Simulation summary

[PET-MAD-S 1.6 (machine-learned potential)] Ba1 Ga1 In2 Na1 P4 in P4̄2m (remark: doubtful: the cell and its end members may not have kept one structure): E_mix (ref. NaBaIn₃P₄ and NaBaGa₃P₄, both P4̄3m) = -14.15 meV atom⁻¹